First-principles data

compound & system & functional & remark & decadic logarithm of the rate coefficient in s⁻¹ for reaction out of the adsorbed state at 250 °C \\
\hline
pristine Ru(0001) & reaction Ru(acac)3 → Ru(acac)2* + acac* (Ru(acac)3 = tris(acetylacetonato)ruthenium) at a full inhibitor layer of (dimethylamino)trimethylsilane (bound by SiMe3(NMe2) → SiC5H14N* + ½ H2; 1.9 per nm²), cell footprint 1.57 nm², gas pressure set to 10 Pa & transition-state theory on rev-vdW-DF2//r2SCAN+rVV10 & not checked against measurements; from a constrained structure, not a true saddle; the inhibitors move aside, over an unknown barrier; with estimated vibrations & -30.4 \\
bare W(110) & reaction [C4H9S]* + SiH(NMe2)3 → NMe2* + [C4H9S]SiH(NMe2)2 (SiH(NMe2)3 = tris(dimethylamino)silane) at a full inhibitor layer of butanethiol (bound by BuSH → C4H9S* + ½ H2; 6.1 per nm²), 1.48 nm² cell, gas at 10 Pa & transition-state theory on optB88-vdW//r2SCAN+rVV10 & not checked against measurements; from a constrained structure, not a true saddle; with estimated vibrations & -87.0 \\